First-principles data

Task: estimate the a mean-field microkinetic model on optB88-vdW//rev-vdW-DF2 (worse than guessing on published processes) result for thermal atomic layer deposition of Rh on Rh(111) using [RhCl(CO)2]2 and (CH3)3CNH2 (doses: 10 Pa for 2 s then 100 Pa for 10 s, with 5 s purges) (remark: this model missed its lab check; the model has no sink for the precursor's carbon, so any that stays limits growth; no growth of Rh; that may be false, as this functional puts deposition too far uphill).
Answer: net Rh GPC at 200 °C 0.012 atoms/nm²